Simulation summary

Compound; Space group; Case; lab value; Functional; Result
SrFe2HfO6; R32; on the lattice of SrAl2HfO6; -; DFT (r2SCAN); calculated E_g 0.00 eV
Ni2CuSn; Ama2; -0.5% biaxial strain in the (001) plane; -; DFT-PBE; "electronic density of states near the Fermi level (within about 0.2 eV) 0.635 states/eV per atom; ΔE vs. the undeformed cell 0.392 meV/atom; average in-plane stress (σ_xx + σ_yy)/2 (tensile > 0) -1.094 GPa"
IrCo5; C2/m; +1% uniaxial strain along [100]; -; DFT-PBEsol; "maximum first-shell bond length around iridium 2.543 angstrom; mean transverse strain ε_trans -0.217 %"
SnGe; P2, monoclinic; -; -; PET-MAD-S 1.6 (machine-learned potential); atomic volume 23.4 Å^3/atom
W3Mo2; Fmmm, orthorhombic; +2% (001) biaxial strain, out-of-plane dimension fixed; -; DFT-PBEsol; "electronic density of states near the Fermi level (within about 0.2 eV) 0.525 states/eV per atom; ΔE vs. the undeformed cell 25.66 meV/atom; average in-plane stress (σ_xx + σ_yy)/2 (tensile > 0) 12.85 GPa"
Sn; Ia-3; -; Sn (white tin (tetragonal), I41/amd): density 7.31 g/cm³; DFT-PBE; "D_calc 5.917 g cm⁻³; average distance from each atom to its closest neighbor 2.884 angstrom; lattice parameter a 8.108 angstrom; shortest interatomic distance involving Sn 2.884 angstrom"
Zn3P2; Ia-3, cubic; biaxially strained by +1% in the (001) plane; -; DFT-PBE; "ΔE vs. the undeformed cell 1.047 meV/atom; average in-plane stress (σ_xx + σ_yy)/2 (tensile > 0) 1.005 GPa"
CdIn2SnO6; P-6m2, hexagonal; -; -; MACE-MPA-0 (machine-learned potential); atomic volume 14.4 Å^3/atom
MnFeCo3Ni3; P-4m2; +2.4% biaxial strain in the (001) plane; -; PET-OMat-S (machine-learned potential); "ΔE vs. the undeformed cell 5.642 meV/atom; average in-plane stress (σ_xx + σ_yy)/2 (tensile > 0) 3.277 GPa"
TaNbP2; Pc; -0.75% biaxial strain in the (001) plane; -; SevenNet-0 (machine-learned potential); "ΔE vs. the undeformed cell 1.886 meV/atom; average in-plane stress (σ_xx + σ_yy)/2 (tensile > 0) -2.494 GPa"
GeSe; -; atomically thin sheet, +0.75% uniaxial strain along the shortest lattice vector; -; DFT (LDA); "orientationally averaged effective hole mass (harmonic average) 0.125 mₑ; ΔE vs. the undeformed cell 0.298 meV/atom; in-plane uniaxial stress (+ tensile, − compressive) 0.325 N/m"
Mo3VTe8; P-6m2, hexagonal; +3% (0001) biaxial strain, out-of-plane dimension fixed; -; DFT (LDA); magnetization M 0.07 Bohr magnetons per atom